Crystal, Space group, Method, States at Fermi level with spin-orbit coupling [per eV per atom]
Y6PdTe5, C2/m, r2SCAN+rVV10, 0.32
Sr6RhPt, Amm2, r2SCAN+rVV10, 0.61
Ba4Pd3Pt, Pmm2, DFT-r2SCAN, 0.12
AcPt2Pb, Pmma, DFT-r2SCAN, 0.36
Ni2RhAu, P4/mmm, DFT-r2SCAN, 0.80
Mg2NiIr3Ge4, P-4m2, DFT-r2SCAN, 0.41
Pt3Bi4, C2/m, DFT-r2SCAN, 0.46
LaPt2In, P6_3/mmc, DFT-r2SCAN, 0.49